DFT results

B1 CTi, Hf replacing Ti, 1 of 16 replaced by DFT-PBE (remark: doubtful: it includes the strain energy of another functional's geometry) => substitution energy E_sub 0.15 eV
Ge5Si (I-4m2), Al replacing Si, 1 of 5 replaced by PET-MAD-S 1.6 (machine-learned potential) => substitution energy E_sub -0.09 eV
ordered Si2.5Ge1.5C (Cm), Al replacing Si (site 3 of 5), 1 of 15 replaced by DFT-PBE => substitution energy E_sub 0.26 eV
HfSTe (P3m1), As replacing Te, 1 of 9 replaced by PBE+D3(BJ) => substitution energy E_sub 0.82 eV
Cl3CsIRb3 (Pm-3m), Se replacing I, 1 of 4 replaced by PET-OMat-S (machine-learned potential) => substitution energy E_sub 1.76 eV
B4Co4ScY (P4/mmm), Hf replacing Y, 1 of 4 replaced by r2SCAN+SOC (remark: doubtful: it includes the strain energy of another functional's geometry) => substitution energy E_sub 0.40 eV
ordered Ga0.5Al0.5N (R3m), Cd replacing Al, 1 of 7 replaced by DFT-PBE (remark: doubtful: it includes the strain energy of another functional's geometry) => substitution energy E_sub 5.33 eV
ordered Sn0.25Ge0.375Si0.375 (P3m1), Ga replacing Ge (site 3 of 3), 1 of 12 replaced by PBE+rVV10L (remark: doubtful: it includes the strain energy of another functional's geometry) => substitution energy E_sub 0.08 eV